DFT results

Crystal & Case & Method & Remark & Result \\
\hline
Si & C–Au complex ($\mathrm{C_{Si}}$–$\mathrm{Au_{Si}}$), net spin 0 μB at charge +1 and 1 μB at charge 0 & HISS & from an extrapolated curve; such barriers missed their lab check, and real ones can be far lower & classical electron-capture energy barrier from the crossing of the configuration-coordinate curves, initial charge +1 1.72 eV \\
monoclinic ZrO$_{2}$ & H–vacancy complex ($\mathrm{H_{i}}$–$\mathrm{V_{Zr}}$), charge -3, C1 symmetry, local vibrational mode: the 2nd highest of 2, a bend or wag of H across its bond to O & r2SCAN & the structure may be metastable in r2SCAN & fraction of the mode's kinetic energy localized on the defect's H atom 0.91; mode kinetic energy fraction on O at 0.98 Å from the defect's H 0.06 \\